formula & case & method & remark & core-level N 1s binding energy (from the vacuum level of the adsorbate-free surface, calibrated to one measured line) [eV] \\
\hline
amorphous SiO$_2$ with a surface fluorine density of 4.1 nm⁻² & N atom (bonded to 2 C and Hf; N-C 1.44 to 1.46 Å, N-Hf 2.03 Å) of intact adsorbed HfCp(NMe2)3, surface coverage 0.69 nm⁻² & r²SCAN ΔSCF on r²SCAN+rVV10 geometries & its lab check passed, but had no case like this; one small patch, and a learned potential made the glass; the surface is metastable, as it has a lower form & 403.57 \\